DFT results

| Formula | Symmetry | System | Theory | Result |
|---|---|---|---|---|
| Ru$_{2}$CuAl$_{3}$ | - | (010) thin film, about 12 Å thick ({110} on the underlying cubic axes), with Ir for the outermost Ru | LDA | E$_{vac}$ − E$_{F}$ 4.99 eV |
| CsZnI$_{3}$ | C2/m | (001) facet, 12.3 Å film | TASK | VBM depth below vacuum 6.22 eV |